Simulation summary

r²SCAN with the gap of HSE06, with independent particles gives TlLaSn3Se5 (space group R3m) an extinction coefficient k of the film at 365 nm of 2.67 and a film refractive index at 365 nm of 3.49.